| crystal | symmetry | case | method | remark | result |
|---|---|---|---|---|---|
| TiCo₂Al₂ | R3m, no. 160 | under uniaxial strain of -3% in the [0001] direction | MS0 | - | density of states within about 0.2 eV of the Fermi level 0.784 states/eV per atom; spin polarisation near the Fermi level -19.73 %; largest spin moment on one atom 1.416 μB |
| ScFeO3 | R-3c | - | HSE06 hybrid DFT | - | computed band gap 2.2 eV |
| UPd₄Sn | F4̄3m, no. 216 | - | DFT (PBEsol) | - | volume 17 Å³ per atom |
| BaAgCu₂ | R3̄m, no. 166 | - | r2SCAN meta-GGA | - | density of states within about 0.2 eV of the Fermi level 0.409 states/eV per atom; mean Fermi velocity 5.610 10⁵ m/s |
| TaCr₂Co₅ | Cmmm, no. 65 | - | DFT (PBEsol) | - | elastic Debye temperature 510.5 K |
| Rb₆Bi₂SC₄O₁₆ | Fd3̄, no. 203 | - | MACE-MPA-0 (machine-learned potential) | without LO-TO splitting | highest zone-center phonon frequency 1261 cm⁻¹ |
| CoRhAl₆ | R3m, no. 160 | - | DFT (PBEsol) | - | density 4.560 g/cm³; mean distance to the nearest neighbour 2.637 Å; lattice constant a 2.794 Å; lattice constant c 52.30 Å; mean distance from the Rh site to its 12 nearest neighbours 2.671 Å |
| Mg4Ta2Pd3Ir3 | P4/mmm | - | PET-OMat-S (machine-learned potential) | - | elastic constant C44 86.97 GPa; Poisson's ratio (Hill average) 0.339; longitudinal speed of sound in a polycrystal 4.047 km/s; transverse speed of sound in a polycrystal 2.000 km/s; elastic Debye temperature 265.8 K |
| Nb₂Rh₂GaBi | I4̄2d, no. 122 | - | HSE06 hybrid DFT | - | computed band gap 1.1 eV |
| orthorhombic MnAl₆ | - | under uniaxial strain of -2.4% in the [010] direction | r2SCAN meta-GGA | - | density of states within about 0.4 eV of the Fermi level 0.294 states/eV per atom; energy relative to the unstrained cell 5.211 meV/atom; uniaxial stress, positive in tension -4.694 GPa |
| FeCoPd₆ | P4/mmm, no. 123 | under biaxial strain of -1.5% in the (001) plane | PET-OMat-S (machine-learned potential) | - | energy relative to the unstrained cell 3.576 meV/atom; mean in-plane stress, positive in tension -2.719 GPa |
| AgCu4NiBi2 | Pm | - | r2SCAN meta-GGA | - | computed band gap 0.0 eV |